Simulation summary

According to r2SCAN on r2SCAN+rVV10 geometries, reacted atomic S (turned into HOS (with OH from the slab, on Si)) on SiO₂(0001) (α-quartz, 9.7 geminal silanols/nm²) (0.70 nm⁻² coverage) (remark: other products may be lower) has an adsorbate-induced vacuum level shift relative to the adsorbate-free surface of 0.08 eV.